Q: What does GW (G0W0 from PBE) give for LaYO3 (P3m1)?
A: The calculated smallest direct gap is 6.120 eV.

Q: What does HSE06@PBE give for Ga$_{3}$AlP$_{2}$As$_{2}$ (Amm2) (+1.2% strain applied along the [010] axis)?
A: The calculated smallest direct gap is 1.725 eV.